At the rev-vdW-DF2 level, MoSeTe (P63mc) shows an incompressibility of 46 GPa.
According to PBE+D3(BJ), B4N3P (P-6m2) has an incompressibility of 105 GPa.
According to r²SCAN, double perovskite LiSr2ReO6 (Fm-3m) has an incompressibility of 105 GPa.
According to GGA-PBEsol, rutile-type silica has an incompressibility of 294 GPa. Experimentally, SiO2 (P42/mnm) has a bulk modulus of 313 GPa (stishovite (rutile type), fitted with K' = 1.7).
According to GGA-PBEsol, Ca2TiFeO6 (P4/mmm) has an incompressibility of 182 GPa.
At the SevenNet-l3i5 (machine-learned potential) level, La2YAlO6 (R-3) shows an incompressibility of 142 GPa.
According to GFN1-xTB (tight binding), In5BN6 (P31m) has an incompressibility of 99 GPa.
According to GGA-PBE, L12 LuAl3 (Pm-3m) has an incompressibility of 80 GPa.